Calculations on a neutral Ga vacancy (site 2 of 3) in BGa₃N₂P₂ (P3m1) (32 atoms/cell) with r2SCAN+D4 yield a N(E) within ~0.4 eV of E_F of 0.136 states/eV per atom.
With PET-MAD-S 1.6 (machine-learned potential), we obtain for the Si₄W₃(100) surface (I4/mmm) (4.8 Å thick layer) a surface formation energy of 2.98 J/m2.
With r²SCAN, we obtain for the (100) surface of MnFeAl (P4/nmm) (5.6 Å film) a net spin moment of 2.14 Bohr magnetons per atom.
With r²SCAN, we obtain for substitutional Se on the N site (site 3 of 7) in Al₃N₇Sc₄ (R3m) (14.3% Se-doped) a cell parameter a of 3.112 Å, a c lattice constant of 55.36 Å, an average bond length at the dopant site (6 nearest neighbors) of 2.654 Å and a relative variation of the volume per atom of 10.08 %.
Calculations on Ag₂Se₈Sn₃ (C2/m) with PBEsol (remark: without LO-TO splitting) yield a highest phonon wavenumber at q = 0 (without LO–TO splitting) of 220 1/cm.
Calculations on substitutional Ti on the Ge site in chalcopyrite As₂GeZn (substituted fraction x = 1/10) with HSE06 yield a cell parameter a of 5.702 Å, a c lattice constant of 11.25 Å, an average bond length at the dopant site (4 nearest neighbors) of 2.464 Å and a relative variation of the volume per atom of 0.347 %.
Calculations on Zn2BiSbN4 (Pmn21) with PBEsol yield an effective mass of electrons of 0.73 m_0.
Calculations on substitutional As on the Te site in Cd₂HgSe₂Te (Imm2) (substituted fraction x = 1/5) with HSE06 yield a theoretical largest spacing between adjacent energy levels near the Fermi level of 0.548 eV and a theoretical energy gap between occupied and unoccupied states of 0.000 eV.
With HSE06, we obtain for substitutional Cu on the Mg site in MgO₆Sc₂Sn (R3) (substituted fraction x = 1/4) (remark: doubtful) a theoretical largest spacing between adjacent energy levels near the Fermi level of 3.146 eV.
Calculations on As₆P₆Ru₄Y (R3̄) with vdW-DF3-opt2 (remark: doubtful: it includes the strain energy of another functional's geometry) yield a formation energy from the elements of -0.52 eV per atom.
Calculations on the C₂O₆RbSm(001) surface (C2/c) (6.7 Å thick layer) with PBEsol yield a N(E) within ~0.2 eV of E_F of 0.724 states/eV per atom, a spin polarisation in the vicinity of the Fermi level of 100 % and a largest local magnetic moment (spin contribution) of 5.018 μB.
Calculations on substitutional Pb on the Sn site in CuPd₂Sn (P4/mmm) (substituted fraction x = 1/8) with r²SCAN yield a N(E) within ~0.4 eV of E_F of 0.402 states/eV per atom.
With HSEsol, we obtain for the HfIrNb₂O₈(010) surface (Cmmm) (10.2 Å thick layer) (remark: doubtful: it includes the strain energy of another functional's geometry) a surface formation energy of 0.83 J/m2.
With TM, we obtain for the N₃ScZr₂(101̄0) surface (P3̄m1) (8.3 Å thick layer) a N(E) within ~0.2 eV of E_F of 0.430 states/eV per atom.
With PBEsol, we obtain for neutral antisite S on the As sublattice in gersdorffite-P213 (AsNiS) (24-atom host supercell, chemical potentials taken from the elemental phases) a ΔE_f of 0.25 eV.
With HSE06, we obtain for the (101) surface of Pd5Ni (P4/mmm) (5.3 Å film) a theoretical energy band gap of 0.00 eV.